Calculated properties

compound & system & method & d_avg(Al–Cl) [Å] & average Al–OH bond length [Å] & average Al–Ow bond distance [Å] & count of donated hydrogen bonds to outer-sphere water & number of hydrogen bonds accepted from outer-sphere water molecules \\
\hline
water-solvated [AlCl₂(OH)(H₂O)₃] complex & singlet octahedral complex & B3LYP-D4/C-PCM with 12 explicit outer waters & 2.357 & 1.842 & 1.961 & 6 & 6 \\